First-principles data

[DFT (PBE)] tetragonal hafnium titanium nitride (Hf₂TiN₃) (I4/mmm, no. 139), V_N⁰ center (next to 5 Hf and 1 Ti), 30-atom cell: density of states within about 0.4 eV of the Fermi level = 0.374 states/eV per atom
[RPBE] In5NP2As2 (R3m), (11-20) surface, 4.2 Å film (remark: doubtful: it includes the strain energy of another functional's geometry): surface energy = 0.26 J/m²
[DFT-LDA] trigonal GeSSe (P3m1, no. 156), sheet, 1 layer (remark: doubtful): work function = 6.05 eV
[DFT (PBEsol)] orthorhombic B₂SiV₅ (Fmmm, no. 69), O_B center, 1 in 8: density of states within about 0.4 eV of the Fermi level = 0.415 states/eV per atom
[PET-OMat-S (machine-learned potential)] D023 titanium trialuminide (I4/mmm, no. 139), (100) face, 7.8 Å film: surface energy = 1.62 J/m²
[DFT (PBEsol)] Ag3Zn (Pm-3m), (111) surface, 9.2 Å film: mean distance to the nearest neighbour = 2.805 Å, distance between the film's outermost nuclei = 6.921 Å, shortest distance between two atoms = 2.795 Å
[PBE+D3(BJ)] TiSSe (P3m1): density of states within about 0.4 eV of the Fermi level = 0.271 states/eV per atom
[HSE06 hybrid DFT] B1 sodium iodide, Te_I center, 25% Te: theoretical widest gap near the Fermi level = 3.599 eV, theoretical gap between filled and empty levels = 0.000 eV, net spin moment of the cell = 1 μB, largest spin moment on one atom = 0.460 μB; vs measured: undoped NaI (Fm-3m): band gap 5.9 eV
[PW91] moissanite-6H (silicon carbide), Si_C⁰ center (site 2 of 3), 48-atom cell, C-rich (remark: doubtful: it includes the strain energy of another functional's geometry): formation energy = 5.54 eV
[r2SCAN meta-GGA] monoclinic AsMg₆Sb₃ (Cm, no. 8): highest zone-centre vibration of the computed cell = 312.1 cm⁻¹
[rev-vdW-DF2] α-SnO (P4/nmm), sheet, 1 layer: formation energy = -1.36 eV per atom
[DFT (PBEsol)] hexagonal intermetallic NiFe (P6̄m2, no. 187), (112̄0) face, 6.2 Å film: largest spin moment on one atom = 2.952 μB
[DFT-LDA] Ge (Ia-3): density of states within about 0.4 eV of the Fermi level = 0.204 states/eV per atom
[DFT (PBE)] cubic nickel boride (Ni₂₃B₆) (Fm3̄m, no. 225), V_B⁰ center, 29-atom cell (remark: doubtful): density of states within about 0.4 eV of the Fermi level = 1.187 states/eV per atom, spin polarisation near the Fermi level = -24.10 %, net spin moment of the cell = 3.748 μB
[DFT (PBEsol)] monoclinic hafnium titanate (C2/m, no. 12), (100) face, 15.2 Å film: mean distance to the nearest neighbour = 1.941 Å, distance between the film's outermost nuclei = 13.52 Å, shortest distance between two atoms = 1.876 Å
[DFT (PBE)] L12 Ag3Au (Pm-3m): density of states within about 0.2 eV of the Fermi level = 0.275 states/eV per atom
[SCAN] rhombohedral copper zinc selenide (CuZnSe₂) (R3m, no. 160): density of states within about 0.4 eV of the Fermi level = 0.510 states/eV per atom
[MACE-MPA-0 (machine-learned potential)] rhombohedral PbSSnTe (R3m, no. 160), (112̄0) face, 6.6 Å film: surface energy = 0.32 J/m²
[HSE06@PBE] gallium arsenide, (110) film, about 10 Å thick, with Sb for the outermost As: theoretical smallest direct gap = 1.179 eV
[RPBE+D3] orthorhombic intermetallic CuAl₄ (Immm, no. 71), (001) face, 14.0 Å film: theoretical band gap = 0.00 eV
[SevenNet-l3i5 (machine-learned potential)] trigonal tantalum niobium carbide (TaNbC) (P3m1, no. 156), B_C center, 1 in 9: substitution energy = 0.60 eV
[r2SCAN meta-GGA] monoclinic GeNbSi₃Ti (C2, no. 5), (100) face, 6.3 Å film: density of states within about 0.2 eV of the Fermi level = 0.525 states/eV per atom
[DFT (PBE)] germanium telluride, (11-20) film, about 13 Å thick, with Cd for the outermost Ge: ionization energy = 4.68 eV
[DFT-LDA] zinc-blende indium phosphide: highest zone-centre vibration of the computed cell = 327.1 cm⁻¹